Calculated properties

When tetragonal Co₂GeSiY (I4mm) is calculated with r²SCAN, the product of resistivity and electron mean free path along the least favourable axis is 19.4 ×10⁻¹⁶ Ω m². When orthorhombic MoP₂V (Imm2) is calculated with r²SCAN, the mean atoms-in-molecules (AIM) charge on V is 1.16 e, the mean atoms-in-molecules (AIM) charge on Mo is 0.77 e and the mean atoms-in-molecules (AIM) charge on P is -0.97 e. When monoclinic C₃H₆N₄O₅ (P2₁/c) is calculated with r2SCAN+rVV10, the average atomic basin volume of carbon from Bader analysis is 6.6 Å^3, the average atomic basin volume of hydrogen from Bader analysis is 5.0 Å^3, the average atomic basin volume of oxygen from Bader analysis is 15.0 Å^3 and the average atomic basin volume of nitrogen from Bader analysis is 8.1 Å^3. When orthorhombic Au₂Sc₃Sn (Cmmm) is calculated with r²SCAN, the product of resistivity and electron mean free path along the least favourable axis is 16.5 ×10⁻¹⁶ Ω m². We ran r²SCAN on tetragonal Al₄Zn₅ (I4/mmm) and found that its DOS at the Fermi level is 0.28 per eV per atom. When tetragonal Al₂GeS (I4̄2d) is calculated with r²SCAN, the elastic modulus c11 is 99.4 GPa, the elastic modulus c12 is 56.1 GPa, the elastic modulus c13 is 50.1 GPa, the elastic modulus c33 is 109 GPa, the elastic modulus c44 is 49.0 GPa and the elastic modulus c66 is 54.1 GPa. We ran r²SCAN on orthorhombic GeRh₂Sn (Pmmn) and found that its interband part of Im ε(ω) at a photon energy of 0.5 eV is 11, its interband part of Im ε(ω) at a photon energy of 0.75 eV is 11, its interband part of Im ε(ω) at a photon energy of 1 eV is 22, its interband part of Im ε(ω) at a photon energy of 1.25 eV is 28, its interband part of Im ε(ω) at a photon energy of 1.5 eV is 22 and its interband part of Im ε(ω) at a photon energy of 2 eV is 16. We ran r²SCAN on orthorhombic CGe₂Ta₄ (Pbam) and found that its tantalum 5d density of states at the Fermi energy per eV per tantalum atom is 0.53, its germanium 4s density of states at the Fermi energy per eV per germanium atom is 0.009, its germanium 4p density of states at the Fermi energy per eV per germanium atom is 0.11 and its carbon 2p density of states at the Fermi energy per eV per carbon atom is 0.052. When tetragonal BaGaMg₂Pt (I4mm) is calculated with r²SCAN, the ε1 at 633 nm is -9.9 and the imaginary permittivity ε″ at 633 nm is 11. When tetragonal Cl₁₂PdRb₄Sb (P4/mmm) is calculated with r2SCAN+rVV10, the product of resistivity and electron mean free path along the least favourable axis is 237 ×10⁻¹⁶ Ω m² and the transport spin polarisation is 0.0 %. When rhombohedral I₆RbTl₂V (R3) is calculated with r2SCAN+SOC, the orbital contribution to the V magnetic moment with spins oriented along the c axis is 0.047 Bohr magnetons and the V orbital magnetic moment (spin quantization axis along a) is -0.035 Bohr magnetons. We ran r²SCAN on CaLaRh4 (F-43m) and found that its La 5d orbital occupancy per atom is 2.3, its EF-referenced center of mass of the occupied La 5d partial DOS is -2.38 eV, its La 4f orbital occupancy per atom is 0.2, its EF-referenced center of mass of the occupied La 4f partial DOS is -1.63 eV, its Rh 4d orbital occupancy per atom is 8.3 and its EF-referenced center of mass of the occupied Rh 4d partial DOS is -2.17 eV. When AgAuGa (P-6m2) is calculated with r²SCAN, the first-neighbor distance r(Au–Ga) is 2.59 Å and the Ag–Ag nearest-neighbor distance is 2.95 Å. When triclinic C₄H₆CdClN₂O₄P (P1̄) is calculated with r2SCAN+SOC, the valence-band spin splitting is 0.00 meV, the valence-band spin-splitting coefficient α is 0.00 eV Å, the conduction-band spin splitting is 0.00 meV and the SOC-induced spin-splitting parameter α (conduction band) is 0.00 eV Å. We ran HSE06 on triclinic C₈H₁₄AgNO₅S (P1̄) and found that its theoretical energy gap is 4.3 eV. We ran r²SCAN on Sr2RhPtIn4 (Amm2) and found that its unscreened plasma frequency is 4.27 eV, its vF,rms is 6.38 ×10⁵ m/s, its ρ0λ product is 17.8 ×10⁻¹⁶ Ω m², its plasma frequency along the direction where it is lowest is 3.45 eV, its highest plasma frequency ωp in any direction is 4.83 eV and its product of bulk resistivity and mean free path (ρ0λ) along the optimal axis is 14.3 ×10⁻¹⁶ Ω m².